DFT results

brannerite Ti₂UO₆ | DFT (PBEsol) (remark: doubtful) | density of states N(E) averaged over approximately E_F ± 0.4 eV 0.784 states/eV per atom | spin polarization near E_F 78.08 %
NiAs-type AlAs (P6₃/mmc), boron incorporated on the aluminum sublattice, 1 in 18 | DFT (PBEsol) | density of states N(E) averaged over approximately E_F ± 0.4 eV 0.235 states/eV per atom